{"formula": "PtGeTe", "sg": "No. 198", "xc": "r2SCAN+rVV10", "B0 [GPa]": 127}
{"formula": "Rh2GeSb", "sg": "No. 26", "xc": "r²SCAN", "B0 [GPa]": 153}